ScZrRuCu in P4mm, no. 99
functional: hybrid DFT (HSE06)
calculated band-gap energy: 0.00 eV

In<sub>3</sub>NPAs in P3m1, no. 156, under 2 GPa pressure
functional: DFT (r2SCAN)
cell parameter a: 3.967 angstrom
c: 9.870 angstrom
D<sub>calc</sub>: 5.731 g/cc
mean nearest-neighbour (NN) spacing: 2.360 angstrom
minimum first-shell distance around As: 2.545 angstrom
longest As bond length in the first coordination shell: 2.593 angstrom

Ag<sub>2</sub>CuRu in P4mm, no. 99
functional: DFT (LDA)
electronic DOS in a window of about ±0.2 eV centered on the Fermi energy: 0.952 states/eV per atom
average electron speed at the Fermi level: 3.453 10⁵ m/s

Mg<sub>2</sub>GaBiO<sub>6</sub> in R3, no. 146
functional: AM05
calculated band-gap energy: 1.36 eV

Sc3In3GaN7 in R3m
functional: DFT (PBEsol)
average volume per atom: 11.5 A^3/atom

Bi<sub>2</sub>TeS<sub>3</sub> in P1, no. 1
functional: DFT (r2SCAN)
ΔE<sub>f</sub>: -0.28 eV per atom

ZnSe in R3m, no. 160, -2% (0001) biaxial strain
functional: Stillinger-Weber (force field)
strain-induced change in total energy: 6.353 meV per atom
⟨σ<sub>∥</sub>⟩ (tension positive): -2.329 GPa

PdGeTe in F-43m, no. 216
functional: HISS+SOC
electronic DOS in a window of about ±0.2 eV centered on the Fermi energy: 0.093 states/eV per atom